Calculated properties

When a Sn-for-In substitution in orthorhombic barium indate (4a site at x = 0, y = 0, z = 0.5, growth conditions giving the lowest defect formation energy) is calculated with r2SCAN with HSE06 band edges (remark: further charges may be stable), the formation energy with Fermi level in mid gap is -0.28 eV.